First-principles data

Calculations on the point defect Ag_Cu in Cu1 Ga1 Hg2 Te4 (space group I-42m, tetragonal) (1-in-4 replacement) with HSE06 yield a calculated largest gap near EF of 0.552 eV and a calculated HOMO-LUMO gap of 0.552 eV. With PBEsol, we obtain for the (001) surface of InAu2SnBi (space group C2/m) (8.1 Å film) a work function Φ of 4.04 eV. With LDA, we obtain for Nb5 Se4 (space group I4/m, tetragonal) an average DOS within approximately ±0.2 eV of the Fermi level of 0.574 states/eV per atom. With r2SCAN, we obtain for Mg1 Nd2 Ni2(100) surface (space group P4/mbm, tetragonal) (slab thickness = 3.7 Å) a work function Φ of 2.44 eV. With r2SCAN+D3(BJ)-ATM, we obtain for N4 Ti3 V2(001) surface (space group C2/m, monoclinic) (slab thickness = 12.4 Å) a surface energy σ of 2.97 J/m2. With HSE06, we obtain for the (101) surface of Ti6CBi2 (space group I4/mmm) (4.8 Å film) (remark: doubtful: it includes the strain energy of another functional's geometry) a surface energy σ of 1.16 J/m2. With HSE06, we obtain for D019 WIr3(10-10) surface (slab thickness = 4.8 Å) a work function Φ of 4.98 eV. Calculations on In1 Lu2 Ni2(100) surface (space group P4/mbm, tetragonal) (slab thickness = 10.8 Å) with PBEsol yield a surface energy σ of 1.57 J/m2. With PBEsol, we obtain for the point defect Mg_i^0 in Mg1 Pt2 Si2 Sr1 (space group P-3m1, trigonal) (54-site supercell, all Δμ = 0 relative to the elemental phases) an E_f of 1.90 eV. Calculations on the point defect Ru_Ti in Nb1 O8 Ti2 V1 (space group Immm, orthorhombic) (1-in-8 replacement) with vdW-DF2 yield a total spin magnetic moment of the cell of 6 μ_B and a maximum spin magnetic moment on a single atom of 1.464 μ_B. Calculations on Ag1 Pd5 Sc4(110) surface (space group P4/mmm, tetragonal) (slab thickness = 9.3 Å) with rev-vdW-DF2 yield a work function Φ of 3.98 eV. Calculations on Cu1 Mo1 Pt2 (space group P4/mmm, tetragonal) with r2SCAN yield a ΔHf of -0.30 eV/atom.